Simulation summary

* underdense amorphous InGaZnO$_{4}$ of density 5.24 g/cm³, Zn atom (bonded to 3 O and 1 H; to 4 O without the defect; 1.89 Å from the defect) at an O vacancy holding two H (charge 0; as two H on metals; the missing O was bonded to 2 Ga and 2 Zn; nearest metals Ga at 1.8 Å, Zn at 2.1 Å, Ga at 2.7 Å, Zn at 2.7 Å and Zn at 3.6 Å): LAK on r2SCAN geometries (remark: such values missed their lab check; a learned potential made the glass; includes a lasting rearrangement of the glass; the sign means little, as η is near 1) zinc-67 quadrupolar coupling C_Q -27.6 MHz